At the GGA-PBE level, a neutral N monovacancy (site 2 of 4) in orthorhombic InN4Sc2Y (#25) (32-atom simulation cell) (remark: doubtful) shows a total spin moment per cell of 0.128 μ_B and a largest single-site spin moment (m_max) of 0.013 μ_B. According to WC, a Lu substitutional on Ca in cotunnite-type CaH2 (#62) (on 1 of 8 sublattice sites) (remark: doubtful) has a total spin moment per cell of 0.001 μ_B and a largest single-site spin moment (m_max) of 0.000 μ_B. According to GGA-PBEsol, a Ge substitutional on Sc in rhombohedral Al2GaO6Sc (#146) (on 1 of 4 sublattice sites) has a total spin moment per cell of 0.977 μ_B and a largest single-site spin moment (m_max) of 0.307 μ_B. At the r²SCAN level, an In substitutional on Ge in orthorhombic GeS2 (#72) (-2.4% (001) epitaxial strain, dopant fraction 1/12) shows a total spin moment per cell of 0.919 μ_B and a largest single-site spin moment (m_max) of 0.090 μ_B. At the GGA-PBE level, a neutral N monovacancy (site 1 of 2) in beta-N4Si3 (#176) (28-atom simulation cell) (remark: doubtful) shows a total spin moment per cell of 0.436 μ_B and a largest single-site spin moment (m_max) of 0.112 μ_B. According to GGA-PBEsol, a Pb substitutional on Ga in rhombohedral GaInS3 (#161) (on 1 of 8 sublattice sites) (remark: doubtful) has a total spin moment per cell of 0.236 μ_B and a largest single-site spin moment (m_max) of 0.027 μ_B. At the r²SCAN+D3(BJ)-ATM level, a neutral O interstitial in orthorhombic ordered Ba0.5Sr0.5HfO3 (#65) (30-atom simulation cell) shows a total spin moment per cell of 2 μ_B and a largest single-site spin moment (m_max) of 1.189 μ_B. According to GGA-PBE, a Ba substitutional on Na in monoclinic FeNaO2 (#12) (on 1 of 8 sublattice sites) (remark: doubtful: the moment doesn't fit the electron count, so bands are partly filled on this k-mesh) has a total spin moment per cell of 0.735 μ_B and a largest single-site spin moment (m_max) of 3.810 μ_B. According to HSE, Pt substituting for Mn (site 1 of 2) in BiMn2SbO6 (R3) (1 in 6) has a total spin moment per cell of 21 μ_B and a largest single-site spin moment (m_max) of 4.380 μ_B. According to GGA-PBE, a neutral Sn vacancy (site 1 of 3) in Sn3GeO8 (Pmmm) (24-atom cell) has a total spin moment per cell of 3.965 μ_B and a largest single-site spin moment (m_max) of 0.484 μ_B. According to PBE+U, a Zn substitutional on Al in rhombohedral AlO3Y (#155) (on 1 of 8 sublattice sites) has a total spin moment per cell of 0.998 μ_B and a largest single-site spin moment (m_max) of 0.091 μ_B. According to GGA-PBEsol, a Ta substitutional on Ti (site 1 of 2) in rhombohedral ordered Mg0.5Cd0.5TiO3 (#146) (on 1 of 8 sublattice sites) has a total spin moment per cell of 0.999 μ_B and a largest single-site spin moment (m_max) of 0.128 μ_B. According to r²SCAN, a Ba substitutional on Th in monoclinic CNTh (#12) (on 1 of 8 sublattice sites) (remark: doubtful: the moment doesn't fit the electron count, so bands are partly filled on this k-mesh) has a total spin moment per cell of 1.556 μ_B and a largest single-site spin moment (m_max) of 0.198 μ_B. At the GGA-PBEsol level, a Zr substitutional on Na (9-fold site) in tetragonal ordered NaMnAs0.5Sb0.5 (#99) (on 1 of 8 sublattice sites) (remark: doubtful: the moment doesn't fit the electron count, so bands are partly filled on this k-mesh) shows a total spin moment per cell of 0.634 μ_B and a largest single-site spin moment (m_max) of 3.370 μ_B. According to PBE+D3(BJ), a Te substitutional on Cl in cubic ClNa3O (#221) (on 1 of 8 sublattice sites) has a total spin moment per cell of 0.998 μ_B and a largest single-site spin moment (m_max) of 0.160 μ_B. At the vdW-DF-C09 level, a neutral K vacancy in KPd2O3 (R-3m) (24-atom cell) (remark: doubtful: the moment doesn't fit the electron count, so bands are partly filled on this k-mesh) shows a total spin moment per cell of 0.500 μ_B and a largest single-site spin moment (m_max) of 0.072 μ_B.